Calculated properties

* orthorhombic Pt4Co2Ge3 in Amm2, -0.5% (001) biaxial strain: PBE density of states N(E) averaged over approximately E_F ± 0.2 eV 0.658 states/eV per atom, spin polarisation of the electronic states near the Fermi level -42.21 %, largest atomic spin magnetic moment 0.782 μ_B, E(ε) − E(0) 0.380 meV per atom, mean in-plane stress (negative in compression) -0.712 GPa